First-principles data

Sr3Ga8 in P-1; GGA-PBEsol; density of states within about 0.4 eV of the Fermi energy: 0.396 states/eV per atom
Cu$_3$PSe$_4$ in P$\bar{4}$3m, #215, point defect $\mathrm{I_{Se}}$, 1 in every 16 substituted; HSE12s; density of states within about 0.4 eV of the Fermi energy: 0.225 states/eV per atom
Sc$_2$Pt$_9$Ni intermetallic in P4/mmm, #123, point defect $\mathrm{Ta_{Sc}}$, 1 in every 4 substituted; vdW-DF2; density of states within about 0.4 eV of the Fermi energy: 0.928 states/eV per atom; spin polarization around the Fermi energy: -9.98 %
Nb$_3$Rh$_7$ intermetallic in P$\bar{1}$, #2, neutral point defect $\mathrm{Nb_{Rh}}$ (site 1 of 4), supercell of 30 atoms; r²SCAN; density of states within about 0.4 eV of the Fermi energy: 0.681 states/eV per atom
titanium hafnium niobium oxide (TiHf$_2$NbO$_8$) in Pmm2, #25, point defect $\mathrm{Er_{Hf}}$ (site 2 of 2), 1 in every 4 substituted; HSE; density of states within about 0.4 eV of the Fermi energy: 0.082 states/eV per atom; spin polarization around the Fermi energy: -48.70 %; net spin magnetisation per cell: 2.5 Bohr magnetons; largest atomic spin magnetic moment: 2.959 Bohr magnetons
magnesium lanthanum iridium silicide (MgLa$_2$Ir$_4$Si$_3$) in C222, #21; HISS; density of states within about 0.4 eV of the Fermi energy: 0.416 states/eV per atom
Sc3Ge4 in Cmcm, neutral Ge vacancy (next to 2 Ge and 7 Sc), 42-atom cell; HSE; density of states within about 0.4 eV of the Fermi energy: 0.322 states/eV per atom
Ti$_3$Mn$_4$Cr intermetallic in Im$\bar{3}$m, #229; optB88-vdW; density of states within about 0.4 eV of the Fermi energy: 0.798 states/eV per atom; spin polarization around the Fermi energy: -20.51 %; largest atomic spin magnetic moment: 0.544 Bohr magnetons
nickel silicide (NiSi) in Pmmn, #59, point defect $\mathrm{Co_{Si}}$, with 6.25% cobalt; GGA-PBEsol; density of states within about 0.4 eV of the Fermi energy: 0.313 states/eV per atom; spin polarization around the Fermi energy: -12.82 %; net spin magnetisation per cell: 1.056 Bohr magnetons; largest atomic spin magnetic moment: 0.803 Bohr magnetons
InGaNAs in Cm, #8, neutral point defect $\mathrm{O_{i}}$, supercell of 32 atoms; BEEF-vdW; density of states within about 0.4 eV of the Fermi energy: 0.124 states/eV per atom
titanium cobalt silicide (TiCoSi) in P$\bar{6}$2m, #189; DFT-LDA; density of states within about 0.4 eV of the Fermi energy: 0.734 states/eV per atom
CuMn$_2$Sn$_2$ intermetallic in P2/c, #13, point defect $\mathrm{Sb_{Sn}}$ (6-fold site), 1 in every 12 substituted; r²SCAN; density of states within about 0.4 eV of the Fermi energy: 0.521 states/eV per atom; spin polarization around the Fermi energy: -27.28 %; net spin magnetisation per cell: 38.78 Bohr magnetons; largest atomic spin magnetic moment: 3.605 Bohr magnetons
platinum palladium telluride (Pt$_5$PdTe$_{12}$) in C2/m, #12; rev-vdW-DF2; density of states within about 0.4 eV of the Fermi energy: 0.398 states/eV per atom
Ba$_2$Pt$_5$Au$_5$ intermetallic in Pmmm, #47, point defect $\mathrm{Hg_{Au}}$ (next to 2 Au and 4 Pt), with 10% mercury; GGA-PBEsol; density of states within about 0.4 eV of the Fermi energy: 0.450 states/eV per atom
platinum gallium silicide (PtGaSi) in P4/nmm, #129, neutral point defect $\mathrm{Ga_{Si}}$, supercell of 24 atoms; MS-B86bl; density of states within about 0.4 eV of the Fermi energy: 0.342 states/eV per atom
hafnium tantalum carbide (HfTa$_2$C$_2$) in Immm, #71, neutral point defect $\mathrm{V_{Ta}}$, supercell of 35 atoms; HSE; density of states within about 0.4 eV of the Fermi energy: 0.272 states/eV per atom